wurtzite GaN [P63mc], P on N's site next to interstitial N, charge 0, spin 1/2, about Cs symmetry, nucleus: Ga with 3 N at 1.92 to 1.97 Å and 1 P at 2.18 Å, 2.18 Å from the atom with the most spin; DD-PBE0 on HSE06 geometries (remark: the isotropic part lacks core polarization); isotropic hf interaction constant a of ⁶⁹Ga: -58.0 MHz; axial hyperfine coupling constant b of ⁶⁹Ga (with A∥ = a + 2b): -4.53 MHz
monoclinic gallium sesquioxide, complex formed by a beryllium atom occupying a gallium lattice site and a lithium atom occupying a gallium lattice site, charge -2, spin 1/2, on the Ga site with 4 O at a mean 1.84 Å and the Ga site with 6 O at a mean 2.00 Å, about C1 symmetry, nucleus: Ga with 4 O at 1.82 to 1.88 Å, 1.88 Å from the atom with the most spin; DD-PBE0 on HSE06 geometries (remark: the isotropic part lacks core polarization); isotropic hf interaction constant a of ⁶⁹Ga: -96.3 MHz; axial hyperfine coupling constant b of ⁶⁹Ga (with A∥ = a + 2b): 1.70 MHz
gallium monoarsenide, cobalt atom occupying a gallium lattice site, charge -1, spin 3/2, about Td symmetry, nucleus: Ga with 4 As at 2.45 to 2.46 Å, 6.94 Å from the atom with the most spin, mean of 12 alike; DD-PBE0 on HSE06 geometries (remark: the isotropic part lacks core polarization); isotropic hf interaction constant a of ⁶⁹Ga: -0.69 MHz; axial hyperfine coupling constant b of ⁶⁹Ga (with A∥ = a + 2b): 0.05 MHz
zinc-blende GaP [F-43m], Ga on P's site, charge 0, spin 1, about C3v symmetry, nucleus: Ga with 4 P at 2.36 to 2.37 Å, 5.96 Å from the atom with the most spin, mean of 6 alike; DD-PBE0 on HSE06 geometries (remark: the ground state is unsure; the isotropic part lacks core polarization); isotropic hf interaction constant a of ⁶⁹Ga: 17.6 MHz; axial hyperfine coupling constant b of ⁶⁹Ga (with A∥ = a + 2b): 3.03 MHz
indium gallium zinc oxide [P2/m, No. 10], complex formed by a lithium atom occupying a zinc lattice site and a zinc antisite on the gallium site, Ga and Zn ordered in rows, charge -1, spin 1/2, about C1 symmetry, nucleus: Ga with 4 O at 1.83 to 1.88 Å, 2.65 Å from the atom with the most spin; r2SCAN on HSE06 geometries (remark: the isotropic part lacks core polarization; in a test radical the isotropic part was over 25% off the all-electron value); isotropic hf interaction constant a of ⁶⁹Ga: -40.7 MHz; axial hyperfine coupling constant b of ⁶⁹Ga (with A∥ = a + 2b): 0.25 MHz
4H-SiC [P63mc], Ga on Si's site next to Sc on Si's site, 4H polytype, charge -1, spin 1/2, on the hexagonal site of Si and the quasi-cubic site of Si, about Cs symmetry, nucleus: Ga with 4 C at 1.98 to 2.00 Å, part of the defect, 2.0 Å from the atom with the most spin; r2SCAN on HSE06 geometries (remark: the isotropic part lacks core polarization; in a test radical the isotropic part was over 25% off the all-electron value); isotropic hf interaction constant a of ⁶⁹Ga: -85.3 MHz; axial hyperfine coupling constant b of ⁶⁹Ga (with A∥ = a + 2b): 3.87 MHz
monoclinic zirconium(IV) oxide, complex formed by a gallium atom occupying a zirconium lattice site and a nitrogen atom occupying an oxygen lattice site, charge -1, spin 1/2, on the O site with 3 Zr at a mean 2.09 Å, about C1 symmetry, nucleus: Ga with 5 O at 1.93 to 2.16 Å and 1 N at 1.98 Å, part of the defect, 1.98 Å from the atom with the most spin; r2SCAN on HSE06 geometries (remark: this charge is never the stable one; the isotropic part lacks core polarization; in a test radical the isotropic part was over 25% off the all-electron value); isotropic hf interaction constant a of ⁶⁹Ga: -159 MHz; axial hyperfine coupling constant b of ⁶⁹Ga (with A∥ = a + 2b): 2.03 MHz